{"compound": "AgAuBr4", "space_group": "C2/m", "method": "HSE06+D3(BJ)", "absorption edge at α = 10 μm⁻¹ [eV]": 1.484, "reflectivity R(λ = 589 nm) [%]": 45.67, "RI at 589 nm": 0.674, "k at 589 nm": 1.469, "RI at 193 nm": 2.095, "k at 193 nm": 0.433}
{"compound": "chalcopyrite-type CuN2P", "method": "r2SCAN", "absorption edge at α = 10 μm⁻¹ [eV]": 3.503, "reflectivity R(λ = 589 nm) [%]": 19.09, "RI at 589 nm": 2.552, "k at 589 nm": 0.000, "RI at 193 nm": 2.178, "k at 193 nm": 1.000}
{"compound": "gamma-O2Te", "experimental value": "O2Te (phase not stated): refractive index 2.35 (visible)", "method": "DSH+SOC", "absorption edge at α = 10 μm⁻¹ [eV]": 5.599, "reflectivity R(λ = 589 nm) [%]": 11.79, "RI at 589 nm": 2.046, "k at 589 nm": 0.000, "RI at 193 nm": 2.693, "k at 193 nm": 0.950}
{"compound": "Mg6Se8Ti", "space_group": "Fm-3m", "method": "DD-RSH-CAM", "absorption edge at α = 10 μm⁻¹ [eV]": 2.492, "reflectivity R(λ = 589 nm) [%]": 22.87, "RI at 589 nm": 2.833, "k at 589 nm": 0.000, "RI at 193 nm": 2.833, "k at 193 nm": 0.907}
{"compound": "Be2MgS3", "space_group": "Cc", "method": "PBEsol", "absorption edge at α = 10 μm⁻¹ [eV]": 4.627, "reflectivity R(λ = 589 nm) [%]": 17.50, "RI at 589 nm": 2.438, "k at 589 nm": 0.000, "RI at 193 nm": 3.324, "k at 193 nm": 2.254}
{"compound": "CdCu2S4Si", "space_group": "Pmn2_1", "method": "r2SCAN", "absorption edge at α = 10 μm⁻¹ [eV]": 3.016, "reflectivity R(λ = 589 nm) [%]": 23.30, "RI at 589 nm": 2.863, "k at 589 nm": 0.091, "RI at 193 nm": 2.162, "k at 193 nm": 1.493}
{"compound": "IKNiO6", "space_group": "P312", "system": "-1.2% uniaxial deformation along [0001]", "method": "RS-DDH", "absorption edge at α = 10 μm⁻¹ [eV]": 3.704, "reflectivity R(λ = 589 nm) [%]": 13.16, "RI at 589 nm": 2.139, "k at 589 nm": 0.000, "RI at 193 nm": 1.770, "k at 193 nm": 0.879}
{"compound": "BaF6Zr", "space_group": "Fm-3m", "method": "PBEsol", "absorption edge at α = 10 μm⁻¹ [eV]": 7.440, "reflectivity R(λ = 589 nm) [%]": 3.199, "RI at 589 nm": 1.436, "k at 589 nm": 0.000, "RI at 193 nm": 1.664, "k at 193 nm": 0.000}
{"compound": "GePbSe4Sr", "space_group": "Ama2", "system": "under +2.4% shear between [100] and [010]", "method": "PBEsol", "absorption edge at α = 10 μm⁻¹ [eV]": 1.925, "reflectivity R(λ = 589 nm) [%]": 38.13, "RI at 589 nm": 4.096, "k at 589 nm": 0.716, "RI at 193 nm": 1.571, "k at 193 nm": 2.093}
{"compound": "Cu2MoSe4", "space_group": "I-42m", "system": "+3.6% shear strain between [100] and [001]", "method": "r²SCAN+rVV10", "absorption edge at α = 10 μm⁻¹ [eV]": 1.626, "reflectivity R(λ = 589 nm) [%]": 34.52, "RI at 589 nm": 3.341, "k at 589 nm": 1.251, "RI at 193 nm": 1.615, "k at 193 nm": 1.000}
{"compound": "Ba2BiO6Ta", "space_group": "C2/m", "system": "ε = +1.5% along [001], all other strain components zero", "method": "evGW0@PBEsol", "absorption edge at α = 10 μm⁻¹ [eV]": 4.286, "reflectivity R(λ = 589 nm) [%]": 14.86, "RI at 589 nm": 2.254, "k at 589 nm": 0.000, "RI at 193 nm": 2.630, "k at 193 nm": 1.525}
{"compound": "Ag2GeSTe2", "space_group": "Cmc2_1", "system": "-1.6% uniaxial deformation along [100]", "method": "r2SCAN", "absorption edge at α = 10 μm⁻¹ [eV]": 0.947, "reflectivity R(λ = 589 nm) [%]": 30.00, "RI at 589 nm": 2.900, "k at 589 nm": 1.167, "RI at 193 nm": 1.781, "k at 193 nm": 2.004}
{"compound": "β-BeO", "system": "(100)-plane biaxial strain: +1%", "experimental value": "unstrained BeO (P63mc): refractive index 1.724 (at 589 nm)", "method": "r2SCAN", "absorption edge at α = 10 μm⁻¹ [eV]": 8.653, "reflectivity R(λ = 589 nm) [%]": 6.332, "RI at 589 nm": 1.673, "k at 589 nm": 0.000, "RI at 193 nm": 1.804, "k at 193 nm": 0.000}
{"compound": "HfLuNO2", "space_group": "Imma", "method": "HSE06", "absorption edge at α = 10 μm⁻¹ [eV]": 3.912, "reflectivity R(λ = 589 nm) [%]": 18.03, "RI at 589 nm": 2.475, "k at 589 nm": 0.036, "RI at 193 nm": 2.631, "k at 193 nm": 1.530}
{"compound": "CsLi3O12Ta4", "space_group": "Im-3", "method": "HSE06", "absorption edge at α = 10 μm⁻¹ [eV]": 4.230, "reflectivity R(λ = 589 nm) [%]": 15.00, "RI at 589 nm": 2.264, "k at 589 nm": 0.000, "RI at 193 nm": 2.336, "k at 193 nm": 1.363}
{"compound": "Cl3OP", "space_group": "Pmn2_1", "method": "B3LYP", "absorption edge at α = 10 μm⁻¹ [eV]": 7.575, "reflectivity R(λ = 589 nm) [%]": 5.248, "RI at 589 nm": 1.594, "k at 589 nm": 0.000, "RI at 193 nm": 1.830, "k at 193 nm": 0.000}
{"compound": "FrRbK2Cl4", "space_group": "P2/m", "method": "r2SCAN", "absorption edge at α = 10 μm⁻¹ [eV]": 6.327, "reflectivity R(λ = 589 nm) [%]": 5.371, "RI at 589 nm": 1.603, "k at 589 nm": 0.000, "RI at 193 nm": 1.954, "k at 193 nm": 0.179}
{"compound": "Au2S4SnZn", "space_group": "I-42m", "method": "AK13", "absorption edge at α = 10 μm⁻¹ [eV]": 1.485, "reflectivity R(λ = 589 nm) [%]": 21.70, "RI at 589 nm": 2.497, "k at 589 nm": 0.727, "RI at 193 nm": 2.261, "k at 193 nm": 1.207}
{"compound": "As2Ca3MgN2Zn2", "space_group": "Pm", "system": "in the Ca3CdZn2N2As2 lattice", "method": "HSE06", "absorption edge at α = 10 μm⁻¹ [eV]": 2.778, "reflectivity R(λ = 589 nm) [%]": 26.14, "RI at 589 nm": 3.091, "k at 589 nm": 0.059, "RI at 193 nm": 1.593, "k at 193 nm": 1.831}
{"compound": "Cl5InMg", "space_group": "Immm", "method": "PBEsol", "absorption edge at α = 10 μm⁻¹ [eV]": 2.984, "reflectivity R(λ = 589 nm) [%]": 12.82, "RI at 589 nm": 2.115, "k at 589 nm": 0.017, "RI at 193 nm": 1.842, "k at 193 nm": 0.860}
{"compound": "AgCuF2S2Sr2", "space_group": "P-4m2", "method": "GW (G0W0 from PBE)", "absorption edge at α = 10 μm⁻¹ [eV]": 3.865, "reflectivity R(λ = 589 nm) [%]": 16.49, "RI at 589 nm": 2.368, "k at 589 nm": 0.010, "RI at 193 nm": 2.107, "k at 193 nm": 1.466}
{"compound": "HfO3", "space_group": "Cmcm", "system": "(010)-plane biaxial strain: +0.5%", "method": "HSE06+D3(BJ)", "absorption edge at α = 10 μm⁻¹ [eV]": 7.984, "reflectivity R(λ = 589 nm) [%]": 9.588, "RI at 589 nm": 1.897, "k at 589 nm": 0.000, "RI at 193 nm": 2.184, "k at 193 nm": 0.022}
{"compound": "Hg2S3TeZn2", "space_group": "Cm", "method": "PBEsol", "absorption edge at α = 10 μm⁻¹ [eV]": 1.883, "reflectivity R(λ = 589 nm) [%]": 29.20, "RI at 589 nm": 3.235, "k at 589 nm": 0.585, "RI at 193 nm": 2.023, "k at 193 nm": 1.883}
{"compound": "As2OYb4", "space_group": "I4/mmm", "method": "HSE06", "absorption edge at α = 10 μm⁻¹ [eV]": 2.760, "reflectivity R(λ = 589 nm) [%]": 25.64, "RI at 589 nm": 3.049, "k at 589 nm": 0.075, "RI at 193 nm": 1.724, "k at 193 nm": 1.858}
{"compound": "Rb2CdGeSe4", "space_group": "I-4", "method": "evGW0@r²SCAN", "absorption edge at α = 10 μm⁻¹ [eV]": 3.829, "reflectivity R(λ = 589 nm) [%]": 14.62, "RI at 589 nm": 2.239, "k at 589 nm": 0.000, "RI at 193 nm": 2.255, "k at 193 nm": 1.114}
{"compound": "CaO8P4Sr", "space_group": "Cm", "method": "r²SCAN+D3(BJ)", "absorption edge at α = 10 μm⁻¹ [eV]": 3.924, "reflectivity R(λ = 589 nm) [%]": 10.66, "RI at 589 nm": 1.970, "k at 589 nm": 0.000, "RI at 193 nm": 2.118, "k at 193 nm": 0.473}
{"compound": "Al5As4InP2", "space_group": "P3m1", "system": "under 6 GPa", "method": "PBEsol", "absorption edge at α = 10 μm⁻¹ [eV]": 2.829, "reflectivity R(λ = 589 nm) [%]": 32.20, "RI at 589 nm": 3.624, "k at 589 nm": 0.019, "RI at 193 nm": 1.238, "k at 193 nm": 2.772}
{"compound": "monoclinic NiO4W", "system": "(010)-plane biaxial strain: +2%", "method": "HSE06", "absorption edge at α = 10 μm⁻¹ [eV]": 4.445, "reflectivity R(λ = 589 nm) [%]": 16.27, "RI at 589 nm": 2.352, "k at 589 nm": 0.000, "RI at 193 nm": 2.336, "k at 193 nm": 1.405}
{"compound": "pyrite-type O2Ti", "space_group": "Pa-3", "experimental value": "O2Ti (anatase, I41/amd): refractive index 2.52", "method": "MVS", "absorption edge at α = 10 μm⁻¹ [eV]": 2.592, "reflectivity R(λ = 589 nm) [%]": 28.91, "RI at 589 nm": 3.326, "k at 589 nm": 0.002, "RI at 193 nm": 2.611, "k at 193 nm": 1.502}
{"compound": "GeMgP2", "space_group": "I-42d", "system": "+3% equibiaxial strain in (001), other strain components zero", "method": "r2SCAN", "absorption edge at α = 10 μm⁻¹ [eV]": 2.321, "reflectivity R(λ = 589 nm) [%]": 33.64, "RI at 589 nm": 3.760, "k at 589 nm": 0.087, "RI at 193 nm": 1.594, "k at 193 nm": 2.415}
{"compound": "CaPbTe2", "space_group": "P4/mmm", "method": "HSE06", "absorption edge at α = 10 μm⁻¹ [eV]": 1.867, "reflectivity R(λ = 589 nm) [%]": 49.78, "RI at 589 nm": 5.438, "k at 589 nm": 1.364, "RI at 193 nm": 1.248, "k at 193 nm": 2.061}
{"compound": "SnTe", "space_group": "Pnma", "experimental value": "SnTe (Fm-3m): refractive index 6.5", "method": "LDA", "absorption edge at α = 10 μm⁻¹ [eV]": 1.046, "reflectivity R(λ = 589 nm) [%]": 58.18, "RI at 589 nm": 4.602, "k at 589 nm": 3.554, "RI at 193 nm": 0.881, "k at 193 nm": 1.843}